Simulation summary

Q: What does PBEsol+DMFT at 600 K, paramagnetic give for CoSiO3 in R-3, no. 148 (double counting: following, kelvin: 600)?
A: The PM-phase electronic gap within DMFT is 4.6 eV, the largest dynamically screened local magnetic moment along a single axis in the paramagnetic phase (DMFT) is 2.9 Bohr magnetons and the max. local √⟨m_z²⟩ (DMFT) is 2.90 Bohr magnetons.

Q: What does PBEsol+DMFT at 600 K, paramagnetic give for CoTe2O5 in P-421m, no. 113 (double counting: following, kelvin: 600)?
A: The PM-phase electronic gap within DMFT is 2.8 eV, the largest dynamically screened local magnetic moment along a single axis in the paramagnetic phase (DMFT) is 2.9 Bohr magnetons and the max. local √⟨m_z²⟩ (DMFT) is 2.89 Bohr magnetons.

Q: What does PBEsol+DMFT at 600 K, paramagnetic give for V2MnK2O7 in P-421m, no. 113 (double counting: following, kelvin: 600)?
A: The PM-phase electronic gap within DMFT is 2.8 eV, the largest dynamically screened local magnetic moment along a single axis in the paramagnetic phase (DMFT) is 4.8 Bohr magnetons and the max. local √⟨m_z²⟩ (DMFT) is 4.80 Bohr magnetons.

Q: What does PBEsol+DMFT at 600 K, paramagnetic give for TcNiAc2O6 in P2/c, no. 13 (double counting: following, kelvin: 600)?
A: The PM-phase electronic gap within DMFT is 1.1 eV, the largest dynamically screened local magnetic moment along a single axis in the paramagnetic phase (DMFT) is 2.6 Bohr magnetons and the max. local √⟨m_z²⟩ (DMFT) is 2.83 Bohr magnetons.